Computed values

Within r2SCAN+D3(BJ), the (100) surface plane of AlCaSiN3 (P2_1) (t_film = 4.9 Å) is found to have a surface energy of 1.79 J/m^2. Pt4Cu2InGa intermetallic (I4/mmm) was studied in r2SCAN, where its formation energy per atom equals -0.45 eV atom⁻¹. Ti3Nb3Ta2C6 (Pm) was studied in r2SCAN+SOC, where its density of states within about 0.4 eV of the Fermi energy equals 0.385 states/eV per atom. A neutral Ir-on-Ti antisite (next to 5 Ir and 7 Ti) in Ti4Ir3 (P63/m) (28-atom cell) was studied in r2SCAN, where its mean outward NN displacement Δr around the defect equals -0.037 Å and its displacement d_max of the most displaced host atom equals 0.268 Å. The (100) surface plane of gold tin phosphide AuSn5P4 (I4/mmm) (t_film = 7.8 Å) was studied in rev-vdW-DF2, where its computed band gap E_g equals 0.00 eV. An Au atom occupying a Bi lattice site (5-fold site) in BaAg2Bi2 intermetallic (Cmme) (on 1 of 12 sublattice sites) was studied in vdW-DF-C09 (remark: doubtful: it includes the strain energy of another functional's geometry), where its substitution energy E_sub equals 0.53 eV. An Au atom occupying a Pd lattice site (site 3 of 3) in Ti4Pd5Zn intermetallic (P4/mmm) (on 1 of 20 sublattice sites) was studied in PBEsol, where its density of states within about 0.4 eV of the Fermi energy equals 0.975 states/eV per atom. Within HISS, the (11-20) surface plane of rubidium thallium sulfide RbTlS (P3m1) (t_film = 8.6 Å) is found to have a computed minimum direct energy gap of 2.553 eV. NbCo (P2/m) was studied in r2SCAN, where its computed band gap E_g equals 0.00 eV. A Li atom occupying a S lattice site in gallium sulfide GaS (R-3m) (on 1 of 14 sublattice sites) was studied in LMBJ, where its net μ_spin per cell equals 1 Bohr magnetons and its maximum atom-resolved spin moment equals 0.101 Bohr magnetons. Within HISS, the (101) surface plane of cadmium oxide CdO (I4/m) (t_film = 10.4 Å) is found to have an electron affinity (EA) of 4.13 eV. The (10-10) surface of Pt2NiAl4 (R-3m) (3.6 Å film) was studied in vdW-DF3-opt2 (remark: doubtful: it includes the strain energy of another functional's geometry), where its surface energy equals 1.85 J/m^2. A freestanding sheet of Si2Se was studied in HISS, where its electron affinity (EA) equals 4.52 eV. Ir2LaGeP (Cmme) was studied in r2SCAN, where its density of states within about 0.4 eV of the Fermi energy equals 0.492 states/eV per atom. Within LDA, LiNaCs2TeSe (I2_12_12_1) is found to have a ΔE_mix vs. P-4m2 Cs2NaLiTe2 and P-4m2 Cs2NaLiSe2 of 11.61 meV per atom and a hole conductivity effective mass (directional harmonic mean) of 0.837 m_e. A slab cut parallel to the (001) plane of Ca3InGa intermetallic (t_film ≈ 8 Å, surface ∥ parent {110}_tet, Li replacing the outermost Ca) was studied in PBEsol, where its WF equals 3.63 eV.